Computed values

HSE06 ΔSCF on r2SCAN+rVV10 geometries run on HfO₂(1̄11) (monoclinic, fluorinated, F coverage 18.3 nm⁻²), Al atom (in CH3Al; bonded to C, and to 3 F of the surface) of reacted AlHMe2 (split into CH3Al (on F) and CH4 (with no bond to the surface)), adsorbate coverage of 0.76 per nm² (remark: not checked against measurements; the surface is metastable, as it has a lower form; other products may be lower) finished: core-level Al 2p3/2 binding-energy shift (relative to Al bonded to H and 2 C in gaseous AlHMe2) = 2.77 eV
PBEsol ΔSCF on r2SCAN+rVV10 geometries run on amorphous Al2O3 with 7.2 OH per nm², surface Al atom (bonded to 5 O, and to O of the adsorbate; 1.8 Å below the adsorbate-free surface's top heavy atom) beside intact adsorbed 2,2,6,6-tetramethyl-3,5-heptanedione (enol), coverage 0.45 per nm² (remark: its lab check passed, but had no case like this; one small patch, and a learned potential made the glass; the surface is metastable, as it has a lower form) finished: ΔEB(Al 2p3/2) relative to the substrate line = 0.82 eV
r2SCAN ΔSCF on r2SCAN+rVV10 geometries run on AlN(10-10), with one NH2 on each top Al and one H on each top N, Al atom (in CH6AlN2; bonded to N and C, and to 2 N of the surface) of the adsorbed product of the step N-AlMe2* + N2H4 → N-AlMe(NHNH2)* + CH4 (earlier: AlMe3 monomer binds at N-H and loses Me as CH4), coverage 1.08 per nm² (remark: not checked against measurements; the product may have lower forms) finished: ΔBE(Al 2p3/2) vs. Al bonded to 3 C in AlMe3(g) = -2.04 eV, ΔEIS(Al 2p3/2) relative to Al bonded to 3 C in gaseous AlMe3 = -0.58 eV, final-state effect on the Al 2p3/2 core-level binding-energy shift relative to Al bonded to 3 C in gas-phase Al(CH3)3 = -1.46 eV
PBEsol ΔSCF on r2SCAN+rVV10 geometries run on bare (111)-oriented platinum surface, Al atom (in AlCl2; bonded to 2 Cl, and to 2 Pt of the surface) of the adsorbed product of the step AlCl3 → AlCl2* + Cl*, adsorbate coverage of 0.94 per nm² (remark: not checked against measurements; the program warned about the relaxation's electronic state; the product may have lower forms) finished: work-function-corrected Al 2p3/2 binding energy shift vs. Al with 3 bonded Cl neighbours in AlCl₃ vapour (Φ of the adsorbate-free surface added) = -3.49 eV